DFT results

[ωB97X-D3(BJ)] product complex of the gas-phase reaction Hf(CH3)2Cp2 + SiCl(OSiH3)3 → Hf(CH3)2CpCl + Si(OSiH3)3(cyclo[CHCHCHCHCH]), singlet; second reactant: a molecular model of a chloride; surface modeled: silica: Hf-C distance (bond that the reaction breaks) = 4.22 Å, Hf-C Mayer bond order (bond that the reaction breaks) = 0.00, Si-Cl distance (bond that the reaction breaks) = 3.87 Å, Si-Cl Mayer bond order (bond that the reaction breaks) = 0.02, Hf-Cl distance (bond that the reaction forms) = 2.38 Å, Hf-Cl Mayer bond order (bond that the reaction forms) = 0.97